First-principles data

When a Si dangling bond (backed by one Ge, one O and one Si) near the interface of HfO2/SiO2 on Si0.5Ge0.5(001) strained to Si (0.4 Å into the Si0.5Ge0.5 from interface 4, the lower (001) face of Si0.5Ge0.5 against SiO2, total charge 0, reaction: Si• + H2O → Si-OH + H) is calculated with LC-ωPBE (remark: one path at one site in one model; the released atom ends up bonded, not free; not checked against measurements), the energy of the transition state relative to the neutral dangling bond alone and H2O in the gas is 0.39 eV and the energy of the final state relative to the neutral dangling bond alone and H2O in the gas is -1.48 eV.

When a Si dangling bond back-bonded to three O atoms near the interface of SiO2 on Si0.75Ge0.25(110) strained to Si (4.3 Å into the amorphous SiO2 from interface 2, total charge 0, reaction: Si• + H2O → Si-OH + H) is calculated with RPBE (remark: one path at one site in one model; an end point may not be fully relaxed; r2SCAN's zero-point terms may not suit the hybrids; not checked against measurements), the energy of the transition state relative to the neutral dangling bond alone and H2O in the gas is 0.62 eV.

We ran RPBE on dangling bond on a silicon atom with two Si and one O nearest neighbors, in the vicinity of the HfO2/Si(001) interface (0.4 Å into the Si from interface 1, the upper (001) face of Si against HfO2, total charge 0, reaction: Si• + H2O → Si-OH + H) (remark: one path at one site in one model; the released atom ends up bonded, not free; HSE06 and r2SCAN have different tops; not checked against measurements) and found that its energy of the transition state relative to the neutral dangling bond alone and H2O in the gas is 1.52 eV.